First-principles data

| compound | space group | functional | result |
|---|---|---|---|
| TlScSe2 | R-3m | r²SCAN+rVV10 | mean Bader basin volume V_Bader of Tl 28.8 Å3; mean Bader basin volume V_Bader of Sc 10.9 Å3; mean Bader basin volume V_Bader of Se 31.4 Å3 |
| Hf3MoFe8 | R3m | DFT (r2SCAN) | mean Bader basin volume V_Bader of Hf 13.9 Å3; mean Bader basin volume V_Bader of Mo 17.8 Å3; mean Bader basin volume V_Bader of Fe 13.7 Å3 |